First-principles data

r²SCAN+rVV10 predicts that a free-standing (100) film of 3 cation layers cut from anatase (I41/amd) TiO2 (bare) (remark: not checked against measurements; these methods wrongly put other TiO2 phases below rutile) has an energy of the bulk counterpart above bulk rutile (P42/mnm) of -4.3 meV per cation.
LDA on r²SCAN+rVV10 geometries gives a (001) slab in vacuum with 2 cation layers cleaved from bulk α-PbO2-type GeO2 (space group Pbcn) (bare slab, Miller indices for a 4.3 × 5.3 × 4.8 Å cell) (remark: not checked against measurements) an energy of the bulk counterpart above bulk rutile (P42/mnm) of 91.3 meV per cation.
r²SCAN+rVV10 gives a free-standing (001) film of 4 cation layers cut from α-PbO2-type (Pbcn) SnO2 (indexed on a 4.7 × 5.7 × 5.2 Å cell, bare) (remark: not checked against measurements) an energy of the bulk counterpart above bulk rutile (P42/mnm) of 41.3 meV per cation.